S8VZr3, atomically thin sheet; PBE; density of states within about 0.2 eV of the Fermi energy 0.362 states/eV per atom; spin polarization P close to the Fermi level 97.74 %; maximum spin magnetic moment on a single atom 0.946 μ_B
ReSeTe, sheet; PBE; density of states within about 0.2 eV of the Fermi energy 0.765 states/eV per atom
AlFe2Mo (space group No. 225), cell parameters taken from CrFe2Al; PBE; density of states within about 0.2 eV of the Fermi energy 0.803 states/eV per atom; Fermi-surface average of v_F 2.142 10⁵ m/s; spin polarization P close to the Fermi level 76.71 %; maximum spin magnetic moment on a single atom 0.393 μ_B
CV4 (space group No. 221); PBEsol; density of states within about 0.2 eV of the Fermi energy 1.230 states/eV per atom
Al2MnReSi2 (space group No. 115); PBEsol (remark: not the ground state); density of states within about 0.2 eV of the Fermi energy 0.408 states/eV per atom; spin polarization P close to the Fermi level -11.13 %; maximum spin magnetic moment on a single atom 2.290 μ_B
Si2SnSr (space group No. 123), under an applied pressure of 0.5 GPa; r²SCAN; density of states within about 0.2 eV of the Fermi energy 0.390 states/eV per atom
ZrWC2 (space group P-6m2); LDA; density of states within about 0.2 eV of the Fermi energy 0.170 states/eV per atom; Fermi-surface average of v_F 4.988 10⁵ m/s
Sn2SiC2 (space group R3m); PBEsol (remark: doubtful); density of states within about 0.2 eV of the Fermi energy 0.268 states/eV per atom
TiMoN2 (space group P63/mmc), +2% biaxial strain in the (0001) plane, other dimensions held; PBEsol; density of states within about 0.2 eV of the Fermi energy 0.620 states/eV per atom; E_strain 16.95 meV per atom; ⟨σ_∥⟩ (tension positive) 13.75 GPa
AgCoCu2 (space group No. 187), cell parameters taken from AgCu2Al; RPBE; density of states within about 0.2 eV of the Fermi energy 0.735 states/eV per atom; Fermi-surface average of v_F 3.947 10⁵ m/s; spin polarization P close to the Fermi level -55.35 %; maximum spin magnetic moment on a single atom 1.700 μ_B
NiAl4 (space group C2/m); LDA; density of states within about 0.2 eV of the Fermi energy 0.349 states/eV per atom
ordered W0.5Mo0.5Ge0.5Si1.5 (space group No. 8), +3% (001) biaxial strain, out-of-plane dimension fixed; PBE; density of states within about 0.2 eV of the Fermi energy 0.171 states/eV per atom; E_strain 36.93 meV per atom; ⟨σ_∥⟩ (tension positive) 12.77 GPa
Co2IrPtSi4 (space group No. 6), cell parameters taken from IrCo2NiSi4; LDA; density of states within about 0.2 eV of the Fermi energy 0.325 states/eV per atom
GeV3 (space group No. 221), cell parameters taken from Nb3Ge; LDA; density of states within about 0.2 eV of the Fermi energy 1.482 states/eV per atom
L12 Pt3Sc (space group No. 221); PBEsol; density of states within about 0.2 eV of the Fermi energy 0.660 states/eV per atom; Fermi-surface average of v_F 3.980 10⁵ m/s; polycrystalline shear modulus in the Voigt-Reuss-Hill approximation 108.9 GPa; isotropic Young's modulus in the Voigt–Reuss–Hill (VRH) scheme 282.1 GPa; elastic modulus C11 335.5 GPa; elastic modulus C12 175.9 GPa
LiO3Sn (space group No. 99); PBE; density of states within about 0.2 eV of the Fermi energy 0.697 states/eV per atom